First-principles data

Zr on Al's site near the interface of amorphous ZrO2 on amorphous Al2O3, 0.8 Å into the amorphous Al2O3 from interface 1, at a site bonded to 5 O by HSE (remark: one site in one model; the glass itself may hold the carrier; includes a wider rearrangement of the stack; not converged with the cell's size; this method missed its lab check) => E(+1/0) − E_V, with E_V of amorphous ZrO2 4.29 eV, depth of the (+1/0) defect level below the conduction band edge of amorphous ZrO2 0.77 eV, E(+1/0) − E_V, with E_V of amorphous Al2O3 4.31 eV, depth of the (+1/0) defect level below the conduction band edge of amorphous Al2O3 1.13 eV, E(0/-1) − E_V, with E_V of amorphous ZrO2 4.42 eV, depth of the (0/-1) defect level below the conduction band edge of amorphous ZrO2 0.64 eV